{"formula": "LiFeSiO4", "sg": "C2221", "xc": "DFT-r2SCAN", "net magnetic moment [μB/atom]": 0.00}
{"formula": "As2Te3", "sg": "R3c", "xc": "r2SCAN+D4", "calculated band gap [eV]": 1.31, "observed": "As2Te3 (C2/m): band gap 1.0 eV (298 K)"}
{"formula": "Bi2TeSe5", "sg": "P-1, triclinic", "xc": "DFT-r2SCAN", "formation energy [eV/atom]": -0.26}
{"formula": "Pd2Ir2S5", "sg": "P-1, triclinic", "xc": "r2SCAN+rVV10", "volume [Å³/atom]": 17.3}
{"formula": "NaCaAuHgAs2", "sg": "P2_1/m, monoclinic", "xc": "DFT-r2SCAN", "formation energy [eV/atom]": -0.64}
{"formula": "FeCuC", "sg": "P-1, triclinic", "xc": "DFT-r2SCAN", "formation energy [eV/atom]": 0.05}
{"formula": "NbV7O8", "sg": "Cmm2, orthorhombic", "xc": "DFT-HSE06", "calculated band gap [eV]": 2.05}
{"formula": "InVO3", "sg": "C2", "xc": "r2SCAN+U", "remark": "the magnetic order is undecided", "net magnetic moment [μB/atom]": 0.30}
{"formula": "MnTcF6", "sg": "P2/c, monoclinic", "xc": "DFT-r2SCAN", "volume [Å³/atom]": 13.6}
{"formula": "PbSb2Te4", "sg": "C2/m, monoclinic", "case": "spin-paired calculation", "xc": "DFT-r2SCAN", "density [g/cm³]": 6.18, "cohesive energy [eV/atom]": 2.64}
{"formula": "Cs3RuO2", "sg": "P4_2/mnm, tetragonal", "xc": "r2SCANh", "calculated band gap [eV]": 1.38}
{"formula": "Al2TaO5", "sg": "P1, triclinic", "xc": "DFT-r2SCAN", "formation energy [eV/atom]": -3.10}